{"formula": "Fm-3m NiSi2(111) on R3m InGaZnO4(11-20)", "xc": "r²SCAN+rVV10", "shortest interatomic distance across the interface [angstrom]": 1.68, "interfacial dipole shift [eV]": 0.57}
{"formula": "P6/mmm NdGa2(10-12) on P-4m2 CdZnTe2(100) [zincblende (110)]", "xc": "r²SCAN+rVV10", "shortest interatomic distance across the interface [angstrom]": 2.63, "interfacial dipole shift [eV]": -1.22}
{"formula": "TiGe2(010)/HfS2(0001) junction", "xc": "r²SCAN+rVV10", "shortest interatomic distance across the interface [angstrom]": 2.78, "interfacial dipole shift [eV]": -0.54}
{"formula": "NiS(02-21)/Ca3PN(110) junction", "xc": "r²SCAN+rVV10", "shortest interatomic distance across the interface [angstrom]": 1.80, "interfacial dipole shift [eV]": 3.17}